Computed values

We ran RPBE on Si at the (10-12)[1-210] symmetric tilt grain boundary of hcp Ru (1 solute atom per 0.69 nm²) (remark: the same calculation in r2SCAN missed its lab check) and found that its segregation energy at the most stable site, relative to a substitutional site in bulk Ru (negative = favorable segregation) is -1.00 eV.
When Co at the Ru(0001)/bilayer graphene coincidence interface (1 solute per 0.82 nm², 13:16 surface-cell coincidence, twist 13.9°, graphene strain -1% and -1%) is calculated with rev-vdW-DF2 (remark: not checked against measurements; an idealized interface, with no sites tried inside the graphene), the segregation energy at the most stable site, relative to a substitutional site in bulk Ru (negative = favorable segregation) is -0.36 eV.
When S segregant at the Ti-terminated Ru(0001)/TiN(111) coincidence interface (on the most strongly compressed Ru site, 1.01 nm²/solute, 16:13 matched surface cells, rotated 13.9°, TiN strained by 0.3%/0.3%) is calculated with r²SCAN (remark: not checked against measurements; an idealized interface, with no sites tried inside the TiN), the E_seg relative to a substitutional site in bulk Ru (negative if bound) is -0.52 eV.